DFT results

ordered Hf0.5Zr0.5N (P-6m2), biaxially strained by -0.8% in the (0001) plane / LDA / density of electronic states g(E) within roughly 0.2 eV on either side of the Fermi level: 0.258 states/eV per atom / energy difference ΔE with respect to the unstrained lattice: 3.166 meV per atom / average in-plane stress (σ_xx + σ_yy)/2 (tensile > 0): -5.211 GPa